Computed values

When MeOH adsorbed on fluorinated monoclinic ZrO2(-111), with 18.0 F per nm² (molecular adsorbate, areal density 0.75 nm⁻²) is calculated with r2SCAN+rVV10 (remark: the surface is metastable, as it has a lower form; a bond of the surface opens), the shortest adsorbate–surface O–Zr distance is 2.27 angstrom, the length of the shortest O-H···F H-bond, measured from the adsorbate H atom to the acceptor is 1.61 angstrom, the largest Δr(C–O) upon adsorption is 0.031 angstrom, the largest Δr(O–H) upon adsorption is 0.021 angstrom and the largest Δr(C–H) upon adsorption is -0.011 angstrom. We ran rev-vdW-DF2 on SiHOCH3 adsorbed on Si-terminated ZrSi2(021) (axes c < a < b) and found that its shortest O-Zr distance (adsorbate O, surface Zr) is 2.44 angstrom, its minimum Si-Si bond length between adsorbate and surface is 2.35 angstrom, its shortest Si-Zr distance (adsorbate Si, surface Zr) is 2.98 angstrom, its adsorbate C–H bond length is 1.10 angstrom, its adsorbate C–O bond length is 1.44 angstrom and its adsorbate O–Si bond length is 1.74 angstrom.